Computed values

scandium niobium silicide (Sc<sub>2</sub>NbSi<sub>2</sub>) (P4/mbm) was studied in SevenNet-l3i5 (machine-learned potential) (remark: without LO-TO splitting), where its highest phonon wavenumber at q = 0 (without LO–TO splitting) equals 395 cm^-1.